r2SCAN predicts that a (100) slab of tetragonal TiGeSb (#129) (a half layer of TiGeSb termination above TiGeSb) has a γ_surf of 1.28 J m-2.
r2SCAN with HSE06 band edges predicts that a N substitutional on Si in orthorhombic antiperovskite Ca3SiO (#62) has an E(+/0) - E_VBM of 0.43 eV and an E_CBM - E(+/0) of 0.19 eV.